{"compound": "UFe2Si2", "space_group": "I4/mmm, #139", "method": "r²SCAN", "density [g/cm³]": 8.63, "energy above competing phases [meV/atom]": -49, "cohesive energy [eV/atom]": 5.25, "states at Fermi level [per eV per atom]": 0.48}
{"compound": "tetragonal CsPb2Cl5", "space_group": "I4/mcm", "system": "Na on Pb's site", "method": "r2SCAN+rVV10, against HSE06's band edges", "defect's donor level, below the conduction-band bottom [eV]": 4.80, "defect's acceptor level, above the valence-band top [eV]": 1.07, "defect's deepest level, from the nearer band edge [eV]": 1.07}
{"compound": "defect chalcopyrite HgAl2Se4", "space_group": "I-4, #82", "method": "HSE", "computed band gap [eV]": 2.4}
{"compound": "LiMgAuSn", "space_group": "F-43m", "method": "r²SCAN", "magnetic moment [μB/atom]": 0.0}